DFT results

crystal; space group; case; measured; functional; remark; result
Ni5Pt; P-3m1, trigonal; (10-10) surface, 4.4-Å-thick slab; -; DFT-PBEsol; -; "electronic density of states near the Fermi level (within about 0.2 eV) 1.843 states/eV per atom; electron spin polarization in an energy window around E_F -74.35 %; maximum site-projected spin moment 0.814 μ_B"
NbSeTe; R3m; sheet, 3 layers; -; HSE06+D3(BJ); -; electronic density of states near the Fermi level (within about 0.2 eV) 0.801 states/eV per atom
Cr; Pm-3n; (001) surface, 8.4 Å film; -; DFT (LDA); -; electronic density of states near the Fermi level (within about 0.2 eV) 1.373 states/eV per atom
Al2InTi3; P4/mmm, tetragonal; -; -; DFT-PBEsol; -; "electronic density of states near the Fermi level (within about 0.2 eV) 0.867 states/eV per atom; Hill-averaged shear modulus G_H 69.89 GPa; Young's modulus E in the Hill approximation 174.7 GPa; single-crystal elastic constant C11 211.4 GPa; single-crystal elastic constant C12 59.87 GPa; single-crystal elastic constant C13 82.58 GPa"
ErCu2Si2; I4/mmm; -; -; SOGGA; -; "electronic density of states near the Fermi level (within about 0.2 eV) 2.257 states/eV per atom; electron spin polarization in an energy window around E_F -88.25 %; maximum site-projected spin moment 2.521 μ_B"
MgPtSc; -; (001)-oriented film, roughly 8 angstroms thick, using the ordered phase's crystallographic axes, outermost scandium atoms replaced by titanium; -; DFT-HSE06; -; electronic density of states near the Fermi level (within about 0.2 eV) 0.652 states/eV per atom
NiSi2Sr; R-3m, rhombohedral; (10-10) surface, 5.6-Å-thick slab; -; DFT-HSE06; doubtful; electronic density of states near the Fermi level (within about 0.2 eV) 0.267 states/eV per atom
BaGaPd2Sb; P4/nmm, tetragonal; (100) surface, 4.6-Å-thick slab; -; DFT (LDA); -; electronic density of states near the Fermi level (within about 0.2 eV) 0.538 states/eV per atom
SbSiTi; P4/nmm, tetragonal; -; -; vdW-DF-cx; -; electronic density of states near the Fermi level (within about 0.2 eV) 0.455 states/eV per atom
Cu3P2Y; P-3m1, trigonal; -; -; DFT-HSE06; -; electronic density of states near the Fermi level (within about 0.2 eV) 0.037 states/eV per atom
BaInSr; F-43m, cubic; (110) surface, 5.8-Å-thick slab; -; DFT-PBEsol; -; electronic density of states near the Fermi level (within about 0.2 eV) 1.679 states/eV per atom
NiTi2; I4/mcm, tetragonal; (100) surface, 11.9-Å-thick slab; -; DFT (LDA); -; electronic density of states near the Fermi level (within about 0.2 eV) 1.553 states/eV per atom
Al4Ti2Y; I4/mmm, tetragonal; (100) surface, 10.3-Å-thick slab; -; DFT-PBEsol; -; electronic density of states near the Fermi level (within about 0.2 eV) 1.095 states/eV per atom
CoPdPtV; I-4m2, tetragonal; (100) surface, 5.6-Å-thick slab; -; DFT-PBEsol; doubtful; "electronic density of states near the Fermi level (within about 0.2 eV) 1.367 states/eV per atom; electron spin polarization in an energy window around E_F 54.95 %; maximum site-projected spin moment 1.705 μ_B"
AgAuPtZn; P4mm, tetragonal; (110) surface, 4.1-Å-thick slab; -; DFT-HSE06; doubtful; electronic density of states near the Fermi level (within about 0.2 eV) 0.416 states/eV per atom
Co2TlSe2; I4/mmm; -; ordered moment 0.46 μB (for Co, incommensurate helical structure, moments in ab-plane, neutron diffraction); BEEF-vdW; -; "electronic density of states near the Fermi level (within about 0.2 eV) 0.719 states/eV per atom; electron spin polarization in an energy window around E_F 20.37 %; maximum site-projected spin moment 0.776 μ_B"
GdPPt; -; (11-20)-oriented film, about 10 Å thick, with yttrium in place of the outermost gadolinium; -; DFT-r2SCAN; -; "electronic density of states near the Fermi level (within about 0.2 eV) 0.285 states/eV per atom; electron spin polarization in an energy window around E_F 5.76 %; maximum site-projected spin moment 7.091 μ_B"
Al2Cu4Ni; Cm, monoclinic; (010) surface, 8.9-Å-thick slab; -; mTASK; -; electronic density of states near the Fermi level (within about 0.2 eV) 0.295 states/eV per atom
Fe4Pt3Pd2; C2/m; -; -; DFT-PBEsol; -; "electronic density of states near the Fermi level (within about 0.2 eV) 0.789 states/eV per atom; electron spin polarization in an energy window around E_F -50.49 %; Hill-averaged shear modulus G_H 88.76 GPa; Young's modulus E in the Hill approximation 234.6 GPa; maximum site-projected spin moment 2.993 μ_B; Poisson's ratio (Hill) 0.321"
GeMn2Ta; Fm-3m, cubic; (110) surface, 4.2-Å-thick slab; -; DFT-r2SCAN; -; "electronic density of states near the Fermi level (within about 0.2 eV) 0.611 states/eV per atom; electron spin polarization in an energy window around E_F 6.20 %; maximum site-projected spin moment 3.383 μ_B"
ScPtGaAl; -; (110) film, about 12 Å thick (on the ordered crystal's own axes), with Lu for the outermost Sc; -; DFT-r2SCAN; -; electronic density of states near the Fermi level (within about 0.2 eV) 0.452 states/eV per atom
LaNiRhSn2; P4/nmm, tetragonal; (100) surface, 8.8-Å-thick slab; -; DFT-HSE06; -; electronic density of states near the Fermi level (within about 0.2 eV) 0.488 states/eV per atom
GaNZr2; R3m, rhombohedral; (11-20) surface, 9.7-Å-thick slab; -; DFT-HSE06; -; electronic density of states near the Fermi level (within about 0.2 eV) 0.450 states/eV per atom
CoCu2; I4/mmm, tetragonal; (001) surface, 5.5-Å-thick slab; -; DFT (LDA); -; "electronic density of states near the Fermi level (within about 0.2 eV) 0.933 states/eV per atom; electron spin polarization in an energy window around E_F -63.02 %; maximum site-projected spin moment 1.634 μ_B"
C40 Ge2Ta; P6_422, hexagonal; (0001) surface, 11.2-Å-thick slab; -; DFT-PBEsol; -; electronic density of states near the Fermi level (within about 0.2 eV) 0.662 states/eV per atom
CoNi4Pt4; I4/mmm, tetragonal; (100) surface, 4.0-Å-thick slab; -; DFT-r2SCAN; -; "electronic density of states near the Fermi level (within about 0.2 eV) 0.900 states/eV per atom; electron spin polarization in an energy window around E_F -64.96 %; maximum site-projected spin moment 2.276 μ_B"
Pd5Se2; C2/c; (001) surface, 10.9 Å film; -; DFT-HSE06; -; electronic density of states near the Fermi level (within about 0.2 eV) 0.267 states/eV per atom
Pd2Pt3Zn4; P-3m1, trigonal; (0001) surface, 8.0-Å-thick slab; -; BLYP; doubtful; electronic density of states near the Fermi level (within about 0.2 eV) 0.254 states/eV per atom
AlCuNiTi; F-43m, cubic; (110) surface, 8.3-Å-thick slab; -; DFT-HSE06; -; electronic density of states near the Fermi level (within about 0.2 eV) 0.358 states/eV per atom
NbNiTa; Fddd, orthorhombic; (100) surface, 7.5-Å-thick slab; -; r2SCAN+SOC; -; electronic density of states near the Fermi level (within about 0.2 eV) 1.061 states/eV per atom
MnTa2W; P4/mmm, tetragonal; -; -; WC; -; "electronic density of states near the Fermi level (within about 0.2 eV) 0.578 states/eV per atom; mean carrier speed at the Fermi energy 5.065 10⁵ m/s"
MgPPd3; P2_1/m, monoclinic; -; -; optB86b-vdW; -; electronic density of states near the Fermi level (within about 0.2 eV) 0.427 states/eV per atom